First-principles data

We ran optPBE-vdW on Sn replacing Zn (14-fold site) in NbCu₂Zn₃ (P4/mmm) (1 of 12 replaced) (remark: doubtful: it includes the strain energy of another functional's geometry) and found that its energy of substitution is 0.61 eV. When Ga substituting for Si in Nb5Si3 (P63/mcm) (1 in 12) is calculated with PBEsol, the energy of substitution is 0.91 eV.